When NiIn2O4 (space group Imma, #74) is calculated with LDA+U, the highest spin moment of any atom is 1.762 μB. We ran HSE06 on PbCrF6 (space group I4/m) and found that its highest spin moment of any atom is 1.753 μB. We ran PBE0 on CoGa2SSe3 (space group P1, #1) (remark: not the ground state) and found that its highest spin moment of any atom is 2.572 μB. We ran r2SCAN+rVV10 on Ag2CoSnS4 (space group I-4, #82) ((001)-plane biaxial strain: -1%) and found that its highest spin moment of any atom is 2.344 μB. We ran HSE06 on Tl2CuMnCl6 (space group C2/m) (spins parallel) and found that its highest spin moment of any atom is 4.216 μB. We ran PBEsol on FeCoB2 (space group Amm2, #38) ((100)-plane biaxial strain: +3%) (remark: doubtful: a reported test of magnetic order or of stability may not show what is said of it) and found that its highest spin moment of any atom is 1.060 μB. When NpBr3 (neptunium tribromide) (space group P6_3/m, #176) ((0001)-plane biaxial strain: +2.4%) is calculated with r2SCAN-L, the highest spin moment of any atom is 3.956 μB, the strain energy per atom is 2.172 meV atom⁻¹ and the average in-plane stress (tensile positive) is 0.651 GPa. When CuSnO2 (space group C2/m, #12) is calculated with rMS-RPBEl, the highest spin moment of any atom is 0.584 μB. When TiNb3S4Se4 (space group P3m1) (at 4.5 GPa) is calculated with HISS, the highest spin moment of any atom is 0.628 μB. When LiFeHfSnO6 (space group R3, #146) (using the LiFeHfTiO6 cell parameters) is calculated with PBEsol, the highest spin moment of any atom is 3.980 μB. When OsCl4 (space group Cmmm) is calculated with PBEsol+SOC, the highest spin moment of any atom is 1.125 μB and the highest atom-resolved orbital moment mL in absolute value is 0.150 μB. We ran r²SCAN on Li4MnNiGe2S8 (space group Amm2, #38) and found that its highest spin moment of any atom is 4.199 μB. We ran PBEsol on CdFeC2O6 (space group R-3, #148) (spins antiparallel between neighbouring (10-10) planes) and found that its highest spin moment of any atom is 3.437 μB. When C14H26NiO6 (space group P-1, #2) is calculated with r²SCAN, the highest spin moment of any atom is 1.688 μB. We ran mBJ on calcite-type manganese carbonate (uniaxial strain ∥ [0001]: -1%) and found that its highest spin moment of any atom is 4.599 μB. Experimentally, unstrained MnCO3 (calcite, R-3c) has an ordered moment of 5 μB (for Mn). When Pb2CoO2Cl2 (space group I4/mmm, #139) is calculated with HSE06, the highest spin moment of any atom is 2.709 μB.